First-principles data

According to B2GP-PLYP-D3(BJ)//ωB97X-D3(BJ), the gas-phase dissociative electron attachment e⁻ + ScCl2(OEt) → ScCl2⁻ + OEt (remark: not checked against measurements; a structure keeps a stray imaginary mode) has a thermochemical threshold at 0 K of 3.68 eV.

At the PBE0-D3(BJ)//ωB97X-D3(BJ) level, the gas-phase dissociative electron attachment e⁻ + CrO2H(OiPr) → Cr(O)H(OiPr) + O⁻ (remark: not checked against measurements; the double hybrid and the other functionals disagree) shows a thermochemical threshold at 0 K of 3.00 eV.

At the r2SCAN-D4//ωB97X-D3(BJ) level, the gas-phase dissociative electron attachment e⁻ + ICl2 → ICl + Cl⁻ (remark: not checked against measurements) shows a thermochemical threshold at 0 K of -2.30 eV.

At the PBE0-D3(BJ)//ωB97X-D3(BJ) level, dissociative ionization of gaseous AlH(OSiH3) into Al(OSiH3) + H⁺ + 2 e⁻ by electron impact (remark: not checked against measurements) shows a thermochemical threshold at 0 K of 15.11 eV.